crystal, system, method, remark, result
clean anatase TiO2(101), "etch step NF3(g) → F (on 1 Ti) + F (on 2 Ti) + NF (on 1 O), which frees NOF (NF3 breaking its N-F bond), 1.16 nm² surface cell", transition-state theory on ωB97M-V//r2SCAN+rVV10, not checked against measurements, "log10(rate/s⁻¹) per free site, from the gas at 1 Torr and 25 °C -11.8; log10(rate/s⁻¹) per free site, from the gas at 1 Torr and 250 °C -6.0; log10(rate/s⁻¹) per free site, from the gas at 1 Torr and 600 °C -2.7; log10 of the kinetic constant in s⁻¹ for the adsorbed molecule passing over the barrier at 25 °C -7.1; log10 of the kinetic constant in s⁻¹ for the adsorbed molecule passing over the barrier at 250 °C 1.2; log10 of the kinetic constant in s⁻¹ for the adsorbed molecule passing over the barrier at 600 °C 5.7"
Cl-covered Si(111), "reaction GeH4(g) + Cl* → H* + GeH3Cl(g) (exchange with a surface group; the two bonds swap partners) at a surface Si atom, 1.15 nm² cell", transition-state theory on r2SCAN+rVV10, not checked against measurements, "log10(rate/s⁻¹) per free site from the gas at 1 Torr, 400 °C -13.3; log10(rate/s⁻¹) per free site from the gas at 1 Torr, 600 °C -9.7; log10(rate/s⁻¹) per free site from the gas at 1 Torr, 800 °C -7.3; log10(rate/s⁻¹) per free site from the gas at 1 Torr, 1000 °C -5.7"
SiO2(101) surface in the α-cristobalite phase with a silanol number of 4.9 OH/nm² (single silanols), "etch step (*O)3Si(SH) + H2O(g) → (*O)2Si(OH)(SH) + *OH (H2O breaking the Si-O back bond), 1.63 nm² surface cell", transition-state theory on HSE06-D3(BJ)//r2SCAN+rVV10 with a ωB97M-V cluster correction, r2SCAN+rVV10 missed its lab check on barriers, log10(r/s⁻¹) for barrier crossing per vacant site from the gas at 1 Torr and 25 °C -21.0; log10(r/s⁻¹) for barrier crossing per vacant site from the gas at 1 Torr and 250 °C -11.4; log10(r/s⁻¹) for barrier crossing per vacant site from the gas at 1 Torr and 600 °C -6.1; log base 10 of the per-second reaction rate constant of the adsorbed species at 25 °C -19.3; log base 10 of the per-second reaction rate constant of the adsorbed species at 250 °C -6.2; log base 10 of the per-second reaction rate constant of the adsorbed species at 600 °C 0.8
bare α-MoO3(010), "ligand transfer O* + SiF4 → O-SiF3* + F*, which hands F to a top Mo atom (originally bonded to 6 O), 1.29 nm² cell", transition-state theory on r2SCAN+rVV10, not checked against measurements; a lower path may exist; the slab may be too thin, "log10(rate/s⁻¹) per free site, from the gas at 1 Torr and 150 °C -10.6; log10(rate/s⁻¹) per free site, from the gas at 1 Torr and 250 °C -8.4; log10(rate/s⁻¹) per free site, from the gas at 1 Torr and 350 °C -6.9; log10 of the kinetic constant in s⁻¹ for the adsorbed molecule passing over the barrier at 150 °C -3.4; log10 of the kinetic constant in s⁻¹ for the adsorbed molecule passing over the barrier at 250 °C -0.7; log10 of the kinetic constant in s⁻¹ for the adsorbed molecule passing over the barrier at 350 °C 1.2"